RhPdNiAl (space group F-43m) by PBEsol → lattice constant a 5.915 Å, calculated density 9.470 g/cm³, mean nearest-neighbour distance 2.561 Å, shortest interatomic contact 2.561 Å